DFT results

1. ZnAl (R-3m): linear response in r²SCAN EPC constant λ 0.43
2. Fe2Ni3 (I4/mmm): DFT-r2SCAN imaginary part of the interband dielectric function averaged over 800–2500 nm 25.2, mean absorption cross section per unit volume of a small sphere in water at wavelengths from 700 to 1350 nm 4.9 μm² per μm³, mean absorption cross section per unit volume of a small sphere in water at wavelengths from 400 to 700 nm 13.4 μm² per μm³
3. InAlN2 (P3m1): DFT-r2SCAN κ_ph,a (300 K, r2SCAN BTE) 98.93 W m-1 K-1, lattice thermal cond. κ_latt ∥ b (T = 300 K, r2SCAN, Boltzmann eq.) 98.93 W m-1 K-1, κ_ph ∥ c (300 K, BTE, r2SCAN) 67.95 W m-1 K-1, phonon mean-free-path at a normalised accumulated thermal conductivity of 0.5 at room temperature (Peierls–Boltzmann equation, r²SCAN) 234.1 nm, κ_L (avg., isotopically pure, 300 K, r2SCAN-BTE) 89.46 W m-1 K-1, relative weight of four-phonon processes in the scattering of heat-conducting phonons at room temperature (r2SCAN Boltzmann transport) 5.0 %
4. Sc3Cu4Ga4 (Immm): DFT-r2SCAN magnetic moment per atom 0.00 Bohr magnetons per atom
5. Ni2ZnAl (Fm-3m): G0W0@r²SCAN G0W0 quasiparticle lifetime of electrons 2 eV above the Fermi level 6.0 fs, mean free path for inelastic scattering of 2 eV electrons at the G0W0 level 7.7 nm, mean free path for inelastic scattering of 5 eV electrons at the G0W0 level 3.3 nm, inelastic lifetime τ of 2 eV holes in the G0W0 approximation 3.2 fs, inelastic mean free path (IMFP) of 2 eV holes from G₀W₀ 0.4 nm
6. InTe (Pm-3m), (310) surface: r²SCAN+rVV10 (remark: perhaps lowered by a distortion) surface formation energy 0.24 J m⁻²
7. antiperovskite Nd3InC: r²SCAN+rVV10 principal plasma energy ratio ħω_p,mid/ħω_p,max 1, solar absorptance of a flat surface 51 %, visible light transmission (VLT) at 200 nm film thickness 0.00 %, −Re(ε)/Im(ε) at a wavelength of 555 nm 0.00, reflectance at 555 nm 49 %, difference in reflectivity between polarization directions at a wavelength of 555 nm 0 points
8. K3SiF7 (P4/mbm): DFT-HSE06 computed E_g (direct) 8.58 eV
9. NaPtGaO4 (Imma), temperature: 300, mass of: Na, mass: 137.0: Boltzmann equation in the hybrid HSE06, with Na's mass set to 137 coherence fraction κ_C/κ_L at room temperature (HSE06 phonon BTE, one element's mass changed) 2.10 %, 4ph share of the total scattering rate of heat-carrying phonons at room temperature (HSE06 phonon BTE, mass substitution on one element) 5.1 %, MFP above which phonons carry half of the heat at room temperature (HSE06 Boltzmann transport, mass of one element altered) 79.5 nm, a-axis lattice thermal conductivity at room temperature (BTE, HSE06, atomic mass of one element modified) 11.12 W m-1 K-1, BTE-calculated LTC along the b axis at room temperature using the HSE06 hybrid functional with one element assigned a different mass 14.74 W m-1 K-1, c-axis lattice thermal conductivity κ_l at room temperature from Boltzmann transport with the HSE06 hybrid functional and a modified mass for one element 11.21 W m-1 K-1
10. Ru5Si3 (Pbam): DFT-r2SCAN minimum over directions of the phonon-limited resistivity ρ at room temperature (r2SCAN, with SOC correction if any) 47.12 μΩ-cm
11. HfTi2C3 (P-3m1): DFT-r2SCAN V/N 10.9 Å³/atom
12. Ag2Au3 (P4/m): r²SCAN+rVV10 density ρ 15.70 g cm⁻³, formation energy ΔE_cp relative to the most competing phases 0 meV per atom, cohesive energy of the solid 3.63 eV per atom, DOS at E_F 0.25 per eV per atom
13. ZrMn6Sn6 (P6/mmm), (10-10) facet: DFT-r2SCAN surface formation energy 1.00 J m⁻²
14. Sm2Ge2O7 (C2/m): DFT-HSE06 (remark: 4f levels left out) computed electronic band gap 5.73 eV
15. FeCo5Al4 (P4/mmm), (103) surface: DFT-r2SCAN surface formation energy 2.61 J m⁻²
16. Li2O (Fm-3m), temperature: 300: Boltzmann equation in the hybrid HSE06 HSE06 lattice thermal conductivity κ_lat at room temperature, averaged over x, y and z 20.72 W m-1 K-1, lowest directional lattice thermal conductivity at room temperature from the Boltzmann transport equation with HSE06 20.72 W m-1 K-1, max/min LTC anisotropy at room temperature (DFT-HSE06 + BTE) 1.00, mode-averaged relative phonon linewidth ⟨Γ/ω⟩ (HSE06 + BTE, 300 K) 2.24 %, relative coherence contribution to the lattice thermal conductivity at room temperature (BTE, HSE06) 3.14 %